r2SCAN+rVV10 predicts that a gain peak (mostly the antisymmetric C-H stretch of CH3 bonded to Al) in the infrared difference spectrum (after less before, reacting groups only, field normal to the surface, 20 cm-1 line width) of the step O-H* + AlMe3 → O-AlMe2* + CH4 on a-InGaZnO₄ surface at a coverage of 6.9 OH/nm² (A_cell = 1.2 nm²) (remark: not checked against measurements; one small patch, and a learned potential made the glass; the product may have lower forms) has an increase in IIR per cell, reported as one line of the same peak amplitude of 21 km/mol.